First-principles data

HISS run on Ir5Pt [P4/mmm] finished: computed band gap = 0.00 eV
PET-OMat-S (machine-learned potential) run on HfCo6Si6 [P6/mmm, No. 191] finished: lowest zone-center optical phonon frequency (negative if imaginary) = -91.69 1/cm
PBEsol run on SrCaGa2, (010) film, about 8 Å thick (on the ordered crystal's own axes), with Cd for the outermost Ca finished: workfunction = 3.39 eV
HSE06 run on MoCoGa [F-43m, No. 216], point defect W(Mo), 1 of 8 replaced finished: computed maximum bandgap in the neighbourhood of the Fermi energy = 0.329 eV, computed ε(lowest unoccupied) − ε(highest occupied) = 0.329 eV